First-principles data

* Cs2Cd3S4 [Ibam, #72]: DFT (r2SCAN) cell volume per atom 30 Å^3/atom
* Si2S3 [R-3]: optB86b-vdW crystal density 2.23 g/cm³, formation energy with respect to competing phases 24 meV/atom
* Cd7(BO3)4 [P21/c, #14]: DFT (r2SCAN) magnetic moment per atom 0.0 μB per atom
* Mg25Al2O28 [R-3m, #166], (10-14) face: DFT (r2SCAN) surface energy γ 1.6 J/m^2